Simulation summary

Ta4Pt4SiGe3 (Cm); r²SCAN+SOC; average DOS within approximately ±0.4 eV of the Fermi level: 0.336 states/eV per atom; ΔH_mix relative to TaPtGe (P21/m) and TaPtSi (P21/m): 5.755 meV per atom
Ag2Cu2In (R-3m), (10-11) surface, 10.0 Å film; DFT-LDA; workfunction: 4.38 eV
Ba2AlSnAs (P21/m); r2SCAN meta-GGA; enthalpy of formation: -0.92 eV atom⁻¹
Nb₃TiC₂N₂ (I4/mmm), Sb substituting for Nb (Sb_Nb) (next to 2 C and 4 N), on 1 of 12 sublattice sites; r2SCAN meta-GGA; average DOS within approximately ±0.4 eV of the Fermi level: 0.375 states/eV per atom
Pt2Sn3 (P63/mmc); r²SCAN+rVV10; average DOS within approximately ±0.4 eV of the Fermi level: 0.299 states/eV per atom
CuBa₂Ge₃ (Fmmm), neutral Ge vacancy defect (v_Ge) (site 2 of 2), 24-site supercell; r2SCAN meta-GGA; avg. 1NN radial relaxation around the defect (+ outward, − inward): 0.158 Å; maximum host-atom displacement: 0.377 Å
Fe2Rh3Au3Al4 (I4/mmm); PBEsol+DMFT; calculated band-gap energy: 0.00 eV
PdRhFe (P4/nmm); DFT-LDA; magnetic moment per atom: 1.00 μB/atom